Calculations on Tl2HgBr2 in P2_1/m with r²SCAN+rVV10 yield a field gradient Vzz (Hg) of 2.93 ×10²¹ V/m², a field gradient's asymmetry (Hg) of 0.23, a quadrupole coupling size (Hg) of 27.4 MHz and a highest NQR line (Hg) of 13.8 MHz.
Calculations on the Ca2In/Ga2AsP (110) interface with r²SCAN with HSE06 band edges (remark: this method failed its lab check) yield an electron barrier of 1.12 eV and a hole barrier of 0.69 eV.
Calculations on GdTaO4 in Cmc2_1 with r²SCAN + spin-orbit coupling yield an orbital moments (spins along a, Gd) of 0.016 μB and an orbital moments (spins along c, Gd) of 0.016 μB.
Calculations on Te vacancy in γ-TeO2 in P212121 (in the growth that favours it most) with r²SCAN with HSE06 band edges yield a formation energy with Fermi level at valence band top (charge +2) of 3.53 eV.
Calculations on Ca vacancy in CaAl2SiO6 in Cc with hybrid DFT (HSE06) (remark: further charges may be stable) yield a transition level above valence band (+2/+1) of 0.46 eV and a transition level above valence band (+1/-1) of 0.78 eV.
Calculations on mobile electrons in ordered Bi2Te1.5Se1.5 in R3m with r²SCAN + spin-orbit coupling (remark: The undoped crystal's own electrons and holes change the coefficient by 10 μV/K or more up to 10¹⁹ per cm³ at 300 K, up to 10¹⁹ at 600 K and up to 10²⁰ at 900 K, and the second set's often at heavier doping and lower temperature too. Those values, of which some even have their sign reversed, hang on the gap, and on giving electrons and holes the same relaxation time. r2SCAN usually makes a gap too narrow. HSE06 gives these bands a gap of 0.17 eV) yield a Seebeck coefficient at 300 K (doping 1e+18 per cm³) of -63 μV/K.
With r²SCAN with HSE06 band edges, we obtain for Nb on the Ti site in Pb2ZrTiO6 in P4mm (in the growth that favours it most) (remark: further charges may be stable) a formation energy with Fermi level at valence band top (charge +1) of -2.12 eV.
Calculations on Tl2VIBr5 in Imm2 with hybrid DFT (HSE06) yield a calculated band gap of 1.08 eV.
Calculations on Ca3PI3 in I4_132 (at 300 K) with r²SCAN+rVV10 yield a frequency below which heat is carried in 100 nm grains (50%) of 29 cm-1 and a frequency below which heat is carried in 100 nm grains (90%) of 86 cm-1.
Calculations on Cu2CdGeSe3S in Cm with GW (G0W0@r²SCAN) yield a calculated least direct gap of 0.86 eV, a calculated band gap with spin-orbit coupling of 0.84 eV and a calculated least direct gap with spin-orbit coupling of 0.84 eV.
With DFT (r2SCAN), we obtain for the Mössbauer hyperfine parameters of 193Ir in Hf2Co2Ir2ZnAl in P-4m2 a quadrupole splitting (Ir) of 0.24 mm/s, a field gradient Vzz (Ir) of 1.41 ×10²¹ V/m² and a field gradient's asymmetry (Ir) of 0.84.
Calculations on wolframite-type MgWO4 with DFT (r2SCAN) yield a rms displacement at 298 K (W, c) of 0.052 Å.
With r²SCAN + spin-orbit coupling, we obtain for CoRu3 in Pmmn an orbital moments (spins along [1 0.31 0], Co) of 0.070 μB and an orbital moments (spins along [1 −2 0], Co) of 0.065 μB.
Calculations on CaFeTeO6 in P-31c with r²SCAN + spin-orbit coupling yield an orbital moments (spins along [0 1 −0.40], Fe) of 0.001 μB and an orbital moments (spins along [0 1 0.64], Fe) of 0.015 μB.
With r²SCAN+rVV10 with HSE06 band edges, we obtain for monolayer Bi2Te3 in contact with Nb (100) (remark: the sheet didn't stay whole; this method failed a lab check: a barrier's change between two contacts, against spectra) an electron barrier of -0.599 eV and a hole barrier of 1.036 eV.
Calculations on CoNi2Ir3 in C2/m with r²SCAN + spin-orbit coupling yield an orbital moments (spins along [−0.30 0 1], Co) of 0.103 μB, an orbital moments (spins along [−0.30 0 1], Ni) of 0.062 μB, an orbital moments (spins along [0.60 0 1], Co) of 0.078 μB and an orbital moments (spins along [0.60 0 1], Ni) of 0.031 μB.